According to optB86b-vdW, a sheet of ClCoI (remark: doubtful: it includes the strain energy of another functional's geometry) has an E_mix (reference: CoCl2 and CoI2 sheets of the same type) of -7.542 meV atom⁻¹.

In the lab, AlAs (F-43m) shows an ionisation energy of 6 eV. At the PBE+D3(BJ)+SOC level, the (10-10) surface of wurtzite AlAs (t_film = 10.5 Å) shows a valence band maximum below the vacuum level of 5.29 eV.

At the PBEsol+D3(BJ) level, Se substituting for Cl (next to 6 K) in K2NaCl3 in P-3m1 (under +1.5% of biaxial strain in the (0001) plane ({111} on the underlying cubic axes), 8.33% Se) shows a net spin magnetisation per cell of 1 μB and a highest spin magnetic moment among all atomic sites of 0.846 μB.

At the DFT (LDA) level, a (010) film of HfO4V (thickness ≈ 13 Å, indexed as {110} in the underlying tetragonal cell, S substituted for the outermost O) shows a near-Fermi-level density of states (DOS, window half-width ≈ 0.2 eV) of 0.549 states/eV per atom, a spin polarization near the Fermi level of 88.67 % and a highest spin magnetic moment among all atomic sites of 0.971 μB.

According to DFT-PBEsol, MgN2Zr in R-3m (remark: doubtful: it includes the strain energy of another functional's geometry) has an E_f of -1.73 eV/atom.

In experiments on HfTiO4 (Pbcn), the density is 7.21 g/cm³. At the DFT-PBEsol level, HfTiO4 in I41md shows an a-axis lattice constant of 6.681 Å, a unit-cell edge length c of 6.165 Å, a density of 7.009 g/cc, a mean nearest-neighbor separation of 1.968 Å and a shortest nearest-neighbor distance of 1.939 Å.

At the DFT (LDA) level, PbSe5Sn4 in I4/mmm shows an E_f of -0.41 eV/atom.

At the DFT-PBEsol level, HfN2Ti in P-6m2 shows a near-Fermi-level density of states (DOS, window half-width ≈ 0.4 eV) of 0.278 states/eV per atom.

Experiment gives Be (P63/mmc) a = 2.286, c = 3.583 Å (hcp, 291 K). At the DFT-PBE level, Be in P63/mmc shows an a-axis lattice constant of 2.268 Å and a unit-cell edge length c of 3.558 Å.

According to DFT-PBEsol, AlInO3 in R3c has a m_e* of 0.27 m_0.

According to DFT-PBE, Ag replacing Ir in Ir2Pd in I4/mmm (1 in every 18 substituted) has an a-axis lattice constant of 2.756 Å, a unit-cell edge length c of 11.75 Å, a mean dopant–neighbour distance over the 12 closest atoms of 2.770 Å and a relative variation of the volume per atom of 0.633 %.

Experiment gives SiTa2 (I4/mcm) a = 6.157, c = 5.039 Å (Al2Cu type, tetragonal) and a density of 13.554 g/cm³ (X-ray). According to DFT (LDA), SiTa2 in I4/mcm has an a-axis lattice constant of 6.091 Å, a unit-cell edge length c of 5.007 Å, a density of 13.94 g/cc, a mean nearest-neighbor separation of 2.569 Å and a shortest nearest-neighbor distance of 2.504 Å.

According to MACE-MPA-0 (machine-learned potential), Ir3PdSi8 in Cmmm has a bulk modulus B_0 of 177 GPa.

When Ga2O3 (β) is measured, the electron affinity is 4 eV (bulk). According to DFT-PBE, the (0001) surface of alpha-Ga2O3 in R-3c (t_film = 6.7 Å) has an E_vac − E_CBM of 3.95 eV.

At the MS2 level, As substituting for Si (next to 2 Si and 4 Ti) in HfTi3Si8 in C2 (1 in 24) (remark: doubtful: it includes the strain energy of another functional's geometry) shows an energy of substitution of 0.33 eV.

At the DFT-PBE level, the (010) surface of orthorhombic PtSi in Pnma (3.6 Å film) shows a near-Fermi-level density of states (DOS, window half-width ≈ 0.2 eV) of 0.598 states/eV per atom.